{"formula": "tantalum niobium oxide (TaNbO5)", "sg": "P2/m, monoclinic", "case": "-1.5% biaxial strain in the (010) plane", "xc": "PBEsol", "distance from Ta to its farthest first-shell neighbor [Å]": 2.033, "perpendicular strain ε⊥ along the (010) normal [%]": 0.466}
{"formula": "M'-YTaO4", "sg": "P2/c", "case": "-1.5% biaxial strain in the (001) plane", "xc": "PBEsol", "distance from Ta to its farthest first-shell neighbor [Å]": 2.213, "perpendicular strain ε⊥ along the (001) normal [%]": 1.039}
{"formula": "titanium tantalum germanide (TiTaGe4)", "sg": "F222, orthorhombic", "xc": "PBE", "distance from Ta to its farthest first-shell neighbor [Å]": 2.914}
{"formula": "tantalum chromium carbide (Ta2CrC3)", "sg": "Immm, orthorhombic", "case": "-2% biaxial strain in the (001) plane", "xc": "PBEsol", "distance from Ta to its farthest first-shell neighbor [Å]": 2.233, "perpendicular strain ε⊥ along the (001) normal [%]": 1.452}